Computed values

AgCdGaS3 (Cm)
functional: r2SCAN+rVV10
enthalpy of formation: -0.65 eV per atom

K2TiTeO6 (R3)
functional: HSE
calculated bandgap energy: 4.19 eV

Ca2Bi2Se5 (Pnma)
functional: a learned potential, on slabs that it relaxed and DFT didn't
weighted surface energy ⟨γ⟩ from the Wulff construction (slabs optimised with an ML potential, not with DFT): 0.41 J/m^2
area fraction of the dominant facet family in the Wulff shape (MLIP-relaxed slabs, no DFT relaxation): 52 %
flatness of the Wulff polyhedron based on surface slabs relaxed only with a machine-learned force field: 1.21
elongation of the Wulff polyhedron based on surface slabs relaxed by a machine-learned force field instead of DFT: 1.017
sphericity of the equilibrium crystal shape from slabs relaxed with a machine-learning potential rather than DFT: 0.85

Nb4VO12 (P1)
functional: r2SCAN+U
cell volume per atom: 12.6 A^3/atom

Mg2InSbO6 (R3)
functional: the study of doping limits (r2SCAN, against HSE06's band edges)
n-type Fermi-level pinning position below the conduction band edge: 0.49 eV
lowest Fermi level attainable by p-type doping, referenced to the VBM: 2.04 eV

LiCu2Zn2 (Cmcm)
functional: r²SCAN
rigidity modulus: 36 GPa
tensile modulus: 97 GPa

K4Na4W7MoO24 (P4mm)
functional: r2SCAN+rVV10
remark: the magnetic order is undecided
site magnetic moment (max.): 0.72 μB
μ_0M: 0.04 T
magnitude of the spin polarisation of the Fermi-level density of states: 1 %
energy gain of the FM state over the most stable alternative spin configuration: -4 meV per magnetic atom

6H-SiC (P63mc)
functional: r²SCAN
calculated bandgap energy: 2.39 eV
experiment: band gap 2.86 eV (6H, 298 K, indirect)

Ag2TeO4 (C2/c)
functional: r²SCAN
lowest energy change on exchanging the positions of two dissimilar atoms: 2.69 eV

AlAsSe3 (P21)
functional: G0W0 with spin-orbit coupling
calculated bandgap energy: 2.37 eV

SrAl2As2O7 (R32)
functional: G0W0@r2SCAN
calculated difference between the direct and fundamental G0W0 band gaps without excitonic effects: 0.06 eV

beta-Sr2GeN2
functional: r²SCAN
enthalpy of formation: -0.81 eV per atom